r²SCAN+rVV10//rev-vdW-DF2 run on N2H4(ads) → 2 NH2(ads) on Rh(111) with 11.9 preadsorbed F atoms per nm², 1.01 nm² of surface per periodic cell (remark: the same calculation in rev-vdW-DF2 missed its lab check on clean surfaces' barriers; the layer rearranges into a higher form than its reference, and a lower one may exist; the slab's lower magnetic state isn't used) finished: Ea of the reverse step, with the products adsorbed apart as the reference = 1.82 eV
optB86b-vdW run on bilayer of PtSSe (Se-Pt-S from the bottom) on GaS sliding from AbbA BcA to AbbA CaB stacking, stacking sequence read from the bottom up, capital letters denote anions, lattice-matched by strain (remark: not checked against measurements; sensitive to the choice of valence shells) finished: interlayer binding energy (in AbbA CaB stacking) = 19.98 meV/Å², barrier for layer sliding away from the AbbA CaB registry = 18.76 meV per unit cell, sliding barrier per area (out of AbbA CaB stacking) = 1.664 meV/Å², interlayer sliding barrier from the AbbA BcA stacking = 12.16 meV per unit cell, peak interlayer shear stress (out of AbbA CaB stacking) = 380 MPa
r²SCAN+rVV10 run on rhombohedral bismuth(III) selenide (space group No. 166), Er_Bi finished: nearest-neighbour distance dNN of Er (neighbour: Se), charge 0 = 2.83 Å, Er off-site displacement, q = 0 = 0.14 Å
r2SCAN run on AlN in the NaCl (B1) structure containing 8.33% beryllium and 8.33% hafnium on the metal sites, relaxed lattice parameters and positions (zero stress), one Al40Be4Hf4N48 SQS, no configurational averaging (remark: the same calculation in r2SCAN+rVV10 missed its lab check) finished: relative energy (wurtzite phase = 0) = 303.7 meV per formula unit
r²SCAN ΔSCF on r²SCAN+rVV10 geometries run on unpassivated germanium (100) in the p(2×2) tilted-dimer structure, C atom (in C4H12NSi; bonded to 2 H, N and C; one of 2 alike) of the adsorbed product of the step SiH2(NEt2)2 → SiH2(NEt2)* + NEt2*, areal coverage of 0.78 per square nanometer (remark: its lab check passed, but had no case like this; the product may have lower forms) finished: BE(C 1s) relative to E_vac of the surface prior to adsorption (single-line experimental calibration) = 290.30 eV
DD-PBE0 run on H_i in a-In-Ti-O (In:Ti = 5:1), mean across sites (remark: a learned potential made the glass; leaves out levels buried in the valence band, so may be too shallow) finished: occupied Kohn-Sham level of H relative to the CBM, charge state -1 = -2.87 eV
HSE06 run on ferroelectric orthorhombic hafnia, Lu_Hf, charge 0, spin 1/2, about C1 symmetry, nucleus: Hf with 7 O at 2.09 to 2.22 Å, 2.12 Å from the atom with the most spin (remark: a lower, rearranged state exists; the defect's images may have set the spin's place; the electron may be partly the host's own) finished: ∫(ρ↑ − ρ↓) dV over the atom's Voronoi cell = -0.007 electrons, net p-electron spin within the atom's projector augmented-wave sphere = -0.001 electrons, d-projected spin magnetization within the atom's PAW sphere = -0.007 electrons
r2SCAN run on amorphous indium gallium zinc oxide with an atomic ratio of In:Ga:Zn = 2:1:1, O atom (neighbours Ga at 1.88 Å (which has 4 O), Ga at 2.01 Å (4 O), Zn at 2.07 Å (4 O), In at 2.24 Å (5 O); 2.52 Å from the defect) at an O vacancy (charge +2; the missing O was bonded to 2 Ga and 1 Zn; nearest metals Ga at 1.8 Å, Zn at 1.9 Å, Ga at 2.7 Å, Ga at 2.7 Å and Ga at 3.4 Å) (remark: such values missed their lab check; a learned potential made the glass) finished: ¹⁷O NMR quadrupolar coupling parameter C_Q = 3.30 MHz, quadrupole asymmetry parameter η = 0.59
r²SCAN+rVV10 run on one rhenium atom on free-standing monolayer 1H-MoSe2 with oxygen in place of one selenium of the upper face (remark: this method missed its lab check) finished: adsorption energy at the most stable site, relative to the isolated atom (positive = bound) = 3.44 eV, transition-state energy for penetration relative to the free atom = -1.67 eV, E_f at the lowest-energy site (μ_Re = bulk Re) = 4.51 eV, energy change on moving one Re atom from the bulk to the transition state for crossing the sheet = 6.29 eV, most favourable site energy, adatom on the perfect sheet taken as zero = -2.13 eV, ΔETS for passing through the sheet (ref. adatom on pristine sheet) = -0.35 eV
HSE06 on r²SCAN+rVV10 geometries run on titanium-doped HfO2 in the polar Pca2_1 phase, Ti on 6.25% of cation sites, (111) film biaxially strained by -2%, one Hf30Ti2O64 SQS, P reversal in 32 f.u., lowest path found, path unconstrained finished: calculated bandgap (at the transition state) = 4.8 eV
r2SCAN run on AlSc (space group No. 221), Na diffusion by exchange with a vacancy, on the Sc sublattice, in a pair with one Sc vacancy finished: Q_Bader(Na), lowest-energy state = 0.75 e, magnetic moment of the sodium atom in the minimum-energy configuration = 0 Bohr magnetons, relaxation volume in the lowest-energy state = -6.6 Å^3, minimum Na-Al distance in the ground state = 2.96 Å, minimum Na-Sc distance in the ground state = 3.27 Å
HSE06-D3//r²SCAN+rVV10 run on acetylacetone (enol) adsorbed on GaN(0001), with H on three in four of the top Ga atoms, associative (non-dissociative) adsorption at 0.95 nm⁻² (remark: not checked against measurements; the slab has an unscreened polarization field; at best metastable, as a reacted form is lower in r2SCAN+rVV10; a bond of the surface opens) finished: adsorption energy (negative if bound) = -1.77 eV
HSE06 on r²SCAN geometries run on amorphous indium gallium zinc oxide with an atomic ratio of In:Ga:Zn = 1:2:1, O atom (bonded to 2 Ga and 1 Zn; 3.34 Å from the defect) at interstitial H (charge +1; as a hydroxyl; nearest metals Ga at 2.5 Å, Ga at 2.5 Å, Zn at 2.9 Å, In at 3.0 Å and In at 3.9 Å) (remark: such values missed their lab check; a learned potential made the glass; the sign means little, as η is near 1) finished: ¹⁷O NMR quadrupolar coupling parameter C_Q = -5.24 MHz
transition-state theory on HSE06-D3(BJ)//r²SCAN+rVV10 with a ωB97M-V cluster correction run on Si0.5Ge0.5(100)(2×1) with two H per dimer (one on each atom), etch step (*Ge)(*Si)(*SiH)GeH + HCl(g) → (*Ge)(*Si)GeHCl + *SiH2 (HCl breaking the Ge-Si dimer bond), bond cleavage at the Ge initially bound to H (1.54 Å), Si (2.40 Å), Si (2.46 Å) and Ge (2.44 Å), the broken bond being 2.46 Å long, 1.22 nm² cell (remark: r2SCAN+rVV10 missed its lab check on barriers; a lower path may exist; one random arrangement of the alloy) finished: log10 of the elementary-step rate per free surface site in s⁻¹ from the gas at p = 1 Torr and T = 25 °C = -21.5, log10 of the elementary-step rate per free surface site in s⁻¹ from the gas at p = 1 Torr and T = 250 °C = -10.9, log10 of the elementary-step rate per free surface site in s⁻¹ from the gas at p = 1 Torr and T = 600 °C = -5.1, decadic logarithm of the barrier-crossing rate constant in s⁻¹ from the adsorbed state at 25 °C = -15.7, decadic logarithm of the barrier-crossing rate constant in s⁻¹ from the adsorbed state at 250 °C = -3.9
RPBE//rev-vdW-DF2 run on SiICH3(ads) → SiCH3(ads) + I(ads) on clean Si-terminated ZrSi2(021), axes c < a < b finished: Ea from the adsorbed reactant = 0.23 eV
rev-vdW-DF2 run on bare Ru(0001), band of the antisymmetric deformation of CH3 bonded to Al (2 modes per cell) at the reacting site after the step AlMe3 → AlMe2* + Me*, 1.0 nm² cell (remark: not checked against measurements; the product may have lower forms) finished: surface-normal component of the infrared intensity per cell = 0.3 km/mol